- NaSr3RuO6 in R-3c: r²SCAN and HSE06 highest longitudinal-optic (LO) polar mode frequency 655 cm⁻¹
- Cu3TaTeSe2S in Cm: r²SCAN highest longitudinal-optic (LO) polar mode frequency 410 cm⁻¹
- BiAlF6 in R-3: r²SCAN highest longitudinal-optic (LO) polar mode frequency 692 cm⁻¹
- BaAg2ZnF8 in #2: r²SCAN and HSE06 highest longitudinal-optic (LO) polar mode frequency 516 cm⁻¹
- LiLa4CoO8 in Cmmm: r²SCAN+U and HSE06 highest longitudinal-optic (LO) polar mode frequency 724 cm⁻¹
- BaAg2S2 in I41/amd: r²SCAN and r²SCAN+rVV10 highest longitudinal-optic (LO) polar mode frequency 357 cm⁻¹
- PdTeO3 in P21/m: r²SCAN and r²SCAN+rVV10 highest longitudinal-optic (LO) polar mode frequency 728 cm⁻¹
- CaMn(CO3)2 in #148: r²SCAN+U and HSE06 highest longitudinal-optic (LO) polar mode frequency 1568 cm⁻¹
- CuMnVO4 in #63: r²SCAN+U and HSE06 highest longitudinal-optic (LO) polar mode frequency 885 cm⁻¹
- NaTa3O8 in Ibam: r²SCAN highest longitudinal-optic (LO) polar mode frequency 862 cm⁻¹
- Lu3TaO7 in #2: r²SCAN highest longitudinal-optic (LO) polar mode frequency 770 cm⁻¹
- indium tantalate in #30: r²SCAN highest longitudinal-optic (LO) polar mode frequency 786 cm⁻¹
- monoclinic Gd2O3 in C2/m: r²SCAN and HSE06 highest longitudinal-optic (LO) polar mode frequency 616 cm⁻¹
- Ba2Cr2Ti4O13 in C2/m: r²SCAN+U and HSE06 highest longitudinal-optic (LO) polar mode frequency 897 cm⁻¹
- Cu(BF4)F in #15: r²SCAN and HSE06 highest longitudinal-optic (LO) polar mode frequency 1190 cm⁻¹
- Ta2Pt3S8 in Pbam: r²SCAN highest longitudinal-optic (LO) polar mode frequency 401 cm⁻¹
- SbO(SO4) in #2: r²SCAN highest longitudinal-optic (LO) polar mode frequency 1262 cm⁻¹
- Zr2Pd2GaSb in I-42d: r²SCAN highest longitudinal-optic (LO) polar mode frequency 230 cm⁻¹
- CoVS3 in #11: r²SCAN+rVV10 and HSE06 highest longitudinal-optic (LO) polar mode frequency 418 cm⁻¹
- Ca3Mg2Fe(CO3)6 in #2: r²SCAN+U and HSE06 highest longitudinal-optic (LO) polar mode frequency 1587 cm⁻¹
- BiSiTe3 in P-31m: r²SCAN and r²SCAN+rVV10 highest longitudinal-optic (LO) polar mode frequency 354 cm⁻¹
- arsenopyrite-type RhP2 in P21/c: r²SCAN highest longitudinal-optic (LO) polar mode frequency 462 cm⁻¹
- CaCd2As2 in #164: r²SCAN highest longitudinal-optic (LO) polar mode frequency 217 cm⁻¹
- vanadium(III) sulphate in #15: r²SCAN+U and HSE06 highest longitudinal-optic (LO) polar mode frequency 1376 cm⁻¹